First-principles data

| Formula | Space group | System | Theory | Remark | ⁶⁹Ga nuclear quadrupole coupling eQV_zz/h [MHz] | Quadrupolar asymmetry parameter η$_Q$ | Voronoi atomic spin population ρ [electrons] | Local s-channel spin population (PAW-sphere projection) [electrons] | Integrated p spin density inside the atomic PAW sphere [electrons] | d-projected spin magnetization within the atom's PAW sphere [electrons] |
|---|---|---|---|---|---|---|---|---|---|---|
| wurtzite gallium(III) nitride | P6$_3$mc, hexagonal | sulfur atom occupying a nitrogen lattice site paired with a gallium vacancy defect, charge +1, spin 3/2, about C3v symmetry, nucleus: Ga with 4 N at 1.93 to 1.94 Å, 1.93 Å from the atom with the most spin, mean of 6 alike | HSE06 | the ground state is unsure | 9.38 | 0.63 | -0.006 | -0.006 | -0.011 | 0.009 |